{"compound": "ferroelectric NbLiO3", "space_group": "R3c", "system": "Ru(Li) defect", "method": "DFT-HSE06", "photoluminescence linewidth at 300 K for recombination of a valence-band hole with the defect in charge state +2 [eV]": 0.67}
{"compound": "AlN", "system": "C(i) defect", "method": "DFT-HSE06", "remark": "a lower state may be missing; this method missed its lab check on levels", "photoluminescence linewidth at 300 K for recombination of a valence-band hole with the defect in charge state 0 [eV]": 0.87}
{"compound": "GaAl7N8", "space_group": "Cm", "system": "Zr on Al's site, an ordered alloy, on the 4b site with 4 N neighbours at a mean 1.89 Å", "method": "DD-RSH-CAM", "remark": "a lower state may be missing; this method missed its lab check on levels", "photoluminescence linewidth at 300 K for recombination of a valence-band hole with the defect in charge state 0 [eV]": 0.62}
{"compound": "beta-Ga2O3", "space_group": "C2/m", "system": "W on Ga's site, on the 4i site with 6 O neighbours at a mean 2.00 Å", "method": "DFT-HSE06", "photoluminescence linewidth at 300 K for recombination of a conduction-band electron with the defect in charge state +3 [eV]": 0.73}
{"compound": "GaN", "system": "O(i) defect", "method": "DFT-HSE06", "remark": "a lower state may be missing; this method missed its lab check on levels", "photoluminescence linewidth at 300 K for recombination of a conduction-band electron with the defect in charge state +1 [eV]": 0.67}
{"compound": "zinc-blende BP", "space_group": "F-43m", "system": "interstitial Ru", "method": "DD-RSH-CAM", "remark": "a lower state may be missing; this method missed its lab check on levels", "photoluminescence linewidth at 300 K for recombination of a conduction-band electron with the defect in charge state +1 [eV]": 0.31}
{"compound": "2H-MoS2", "system": "F(S) defect", "method": "DFT-HSE06", "remark": "this method missed its lab check on levels", "photoluminescence linewidth at 300 K for recombination of a conduction-band electron with the defect in charge state +1 [eV]": 0.33}
{"compound": "zinc blende SiC", "system": "In(C) defect", "method": "DD-RSH-CAM", "remark": "this method missed its lab check on levels", "photoluminescence linewidth at 300 K for recombination of a valence-band hole with the defect in charge state -1 [eV]": 0.38}
{"compound": "wurtzite BeO", "system": "B(O) defect", "method": "DFT-HSE06", "photoluminescence linewidth at 300 K for recombination of a valence-band hole with the defect in charge state -1 [eV]": 0.94}
{"compound": "CuAu-I AlGaAs2", "system": "Cr(Ga) defect, ordered alloy", "method": "DFT-HSE06", "remark": "this method missed its lab check on levels", "photoluminescence linewidth at 300 K for recombination of a conduction-band electron with the defect in charge state 0 [eV]": 0.22}
{"compound": "2H-MoSe2", "space_group": "P63/mmc", "system": "F(Se) defect", "method": "DD-RSH-CAM", "remark": "this method missed its lab check on levels", "photoluminescence linewidth at 300 K for recombination of a conduction-band electron with the defect in charge state +1 [eV]": 0.31}
{"compound": "low quartz (SiO2)", "system": "Ce(Si) defect", "method": "DD-RSH-CAM", "remark": "not checked against measurements", "photoluminescence linewidth at 300 K for recombination of a valence-band hole with the defect in charge state -1 [eV]": 0.91}
{"compound": "LiNbO3-type TaLiO3", "system": "Mg(Li) defect", "method": "DD-RSH-CAM", "remark": "this method missed its lab check on levels", "photoluminescence linewidth at 300 K for recombination of a valence-band hole with the defect in charge state 0 [eV]": 0.69}
{"compound": "ZnTe", "system": "Co(Zn) defect", "method": "DFT-HSE06", "remark": "this method missed its lab check on levels", "photoluminescence linewidth at 300 K for recombination of a valence-band hole with the defect in charge state -1 [eV]": 0.24}
{"compound": "zinc-blende InP", "space_group": "F-43m", "system": "Nb on In's site", "method": "DFT-HSE06", "photoluminescence linewidth at 300 K for recombination of a conduction-band electron with the defect in charge state +1 [eV]": 0.23}
{"compound": "polar orthorhombic ZrO2", "system": "substitutional vanadium impurity at the zirconium site", "method": "DFT-HSE06", "remark": "this method missed its lab check on levels", "photoluminescence linewidth at 300 K for recombination of a conduction-band electron with the defect in charge state 0 [eV]": 0.86}
{"compound": "bixbyite In2O3", "system": "Mo(In) defect, Wyckoff 24d, CN = 6 (O), d_avg = 2.19 Å", "method": "DD-RSH-CAM", "remark": "a lower state may be missing", "photoluminescence linewidth at 300 K for recombination of a valence-band hole with the defect in charge state +2 [eV]": 0.69}
{"compound": "C", "space_group": "Fd-3m", "system": "Fe(C) defect", "method": "DD-RSH-CAM", "remark": "this method missed its lab check on levels", "photoluminescence linewidth at 300 K for recombination of a valence-band hole with the defect in charge state -1 [eV]": 0.45}
{"compound": "α-Al2O3", "space_group": "R-3c", "system": "La(Al) defect", "method": "DD-RSH-CAM", "remark": "a charge may not be stable", "photoluminescence linewidth at 300 K for recombination of a conduction-band electron with the defect in charge state +1 [eV]": 0.98}
{"compound": "tetragonal GeO2", "system": "Al(Ge) defect", "method": "DFT-HSE06", "remark": "not checked against measurements", "photoluminescence linewidth at 300 K for recombination of a conduction-band electron with the defect in charge state 0 [eV]": 0.73}
{"compound": "diamond cubic Si", "space_group": "Fd-3m", "system": "Hf on Si's site", "method": "DD-RSH-CAM", "remark": "not converged with the cell's size; a charge may not be stable", "photoluminescence linewidth at 300 K for recombination of a conduction-band electron with the defect in charge state +1 [eV]": 0.24}
{"compound": "AlAs", "system": "Pb(Al) defect", "method": "DFT-HSE06", "remark": "a lower state may be missing; this method missed its lab check on levels", "photoluminescence linewidth at 300 K for recombination of a valence-band hole with the defect in charge state 0 [eV]": 0.29}
{"compound": "wurtzite CdS", "space_group": "P63mc", "system": "Ag(Cd) defect", "method": "DD-RSH-CAM", "remark": "a charge may not be stable; a lower state may be missing; this method missed its lab check on levels", "photoluminescence linewidth at 300 K for recombination of a conduction-band electron with the defect in charge state 0 [eV]": 0.30}
{"compound": "ZnSe", "system": "Fe(Zn) defect", "method": "DFT-HSE06", "remark": "this method missed its lab check on levels", "photoluminescence linewidth at 300 K for recombination of a conduction-band electron with the defect in charge state +1 [eV]": 0.28}